Task: estimate the rev-vdW-DF2 result for Ra2SrWO6 (C2/m) (remark: doubtful).
Answer: average electron effective mass 0.71 m_0